DFT results

Q: What does r2SCAN+rVV10 give for Cs4CaBr6 (R-3c)?
A: The bulk modulus K is 15 GPa.